First-principles data

| formula | symmetry | method | remark | energy of mixing from LiNbO3 and NaNbO3 in the C2/c structure [meV/atom] |
|---|---|---|---|---|
| NaLiNb2O6 | #15 | SCAN | doubtful: it includes the strain energy of another functional's geometry | -10.67 |